Computed values

Formula, Space group, Theory, Thermodynamic critical field μ₀H_c(T = 0 K) [mT]
ThPt2B2C, I4/mmm, derived from r2SCAN and from Eliashberg theory (on PBEsol's linear response), 107